rutile HfO2, at 6 gigapascals | HSE06@PBE | computed VBM–CBM gap: 5.8 eV; vs expt.: HfO2 (monoclinic, P21/c) at ambient pressure: band gap = 5.7 eV
cubic Ga2Pb (space group Fd-3m, cubic) | GGA-PBE (remark: without LO-TO splitting) | ω_max(Γ): 177 cm⁻¹
tetragonal BHfIr6Zr (space group P4mm, tetragonal) | SevenNet-0 (machine-learned potential) | ΔE_f: -0.7 eV per atom
tetragonal Pb5SSeTe3 (space group I4mm, tetragonal) | LDA | cell volume per atom: 30 A^3/atom
orthorhombic Ba3O9Ti2Zr (space group Pmm2, orthorhombic) | SCAN | computed VBM–CBM gap: 2.6 eV
hexagonal Ba3KO9Ru2 (space group P63/mmc, hexagonal) | GGA-PBE | cell volume per atom: 17 A^3/atom
tetragonal Mg2O6SnZr (space group P4/mmm, tetragonal) | GGA-PBE | isotropic shear modulus μ (Hill approximation): 68.36 GPa | E_Hill: 179.0 GPa | second-order elastic constant C11: 244.8 GPa | second-order elastic constant C12: 149.1 GPa | second-order elastic constant C13: 79.02 GPa
orthorhombic Pb3TiV (space group Cmce, orthorhombic) | GGA-PBE | net magnetization: 0.0 Bohr magnetons per atom
orthorhombic Re2SeTe3 (space group Imm2, orthorhombic) | rev-vdW-DF2 | volumetric mass density: 9.585 g/cm³ | ⟨d_NN⟩: 2.637 Å | lattice constant a: 3.377 Å | b: 27.17 Å | cell length c: 6.301 Å | ⟨d⟩ from the Re site to its 6 NNs: 2.675 Å
cubic NiPt (space group Pm-3m, cubic) | r²SCAN | density of electronic states g(E) within roughly 0.2 eV on either side of the Fermi level: 1.389 states/eV per atom | mean magnitude of the group velocity on the Fermi surface: 3.770 10⁵ m/s
Cu3In2GaSe6 (space group P-4m2), +0.5% biaxial strain in the (001) plane | revPBE+D3(BJ) | cell volume per atom: 23 A^3/atom
hexagonal C2NbTa (space group P-6, hexagonal), biaxial ε_∥ = +0.8%, (0001) plane | r²SCAN | (0001) out-of-plane strain: -0.672 %
monoclinic Si6TaW2 (space group C2/m, monoclinic) | TPSS (remark: doubtful: it includes the strain energy of another functional's geometry) | ΔE_f: -0.4 eV per atom
monoclinic As5Ga8P3 (space group P2, monoclinic), ε_[100] = -0.75%, uniaxial | HSE06@PBE | computed VBM–CBM gap: 1.8 eV
Na4BN2Cl (space group P4/mmm) | HSE06@PBE | computed direct gap E_g,dir: 2.082 eV
trigonal PtS4Sn (space group P3m1, trigonal), biaxial ε_∥ = +0.8%, (0001) plane | PBE+D3(BJ) | computed direct gap E_g,dir: 1.419 eV